Simulation summary

elementary step CH₃CHCH₃* → CH₃CCH₃* + H* on the Al/Cu-terminated η2-CuAl(001) surface, with cell axes ordered b < c < a by harmonic transition-state theory on RPBE//rev-vdW-DF2 → log10 of the forward rate constant in s⁻¹ at 200 °C -2.2, log10 of the forward rate constant in s⁻¹ at 300 °C 0.5, log10 of the forward rate constant in s⁻¹ at 400 °C 2.5, log₁₀(k_−1/s⁻¹), reverse step, per site with θ = 1 for each reacting adsorbate, T = 300 °C 6.5